Calculated properties

r²SCAN+rVV10 gives a tetragonal PbTiO3(001) thin film (space group P4mm) with platinum (001) top and bottom electrodes shorted together (17 cation planes thick, ending in TiO2, fcc Pt strained to fit the film, abrupt single-domain model, with Nb in place of all the outermost cations at its top interface, polarized toward the top interface, at the interface that the polarization points toward) (remark: not checked against measurements) an area-normalised count of contacts from film niobium to electrode platinum of 26.6 per nm², a length of the shortest contact between niobium in the film and platinum in the electrode of 2.87 angstrom and an average contact length d_avg from niobium in the film to platinum in the electrode of 2.87 angstrom.